Computed values

Formula & Symmetry & Case & Theory & Result \\
\hline
InGaAsSb & P1 & - & r²SCAN & a-axis length 4.328 angstrom; lattice parameter b 7.493 angstrom; c-axis lattice parameter 7.510 angstrom \\
GaIn$_{5}$PSb$_{5}$ & Cm & neutral indium vacancy (site 5 of 5), 36-atom cell & r2SCAN+D3(BJ) & computed energy separation between the highest filled and lowest empty states 0.000 eV \\
CdPb$_{2}$O$_{2}$I$_{2}$ & C2/m & isolated sheet, 1 layer & HISS & computed energy band gap 3.8 eV \\
MnTa2F12 & P-1 & - & rVV10 & minimum optical phonon frequency ω$_{min}$ at the Γ point (imaginary modes negative) 58.40 cm-1 \\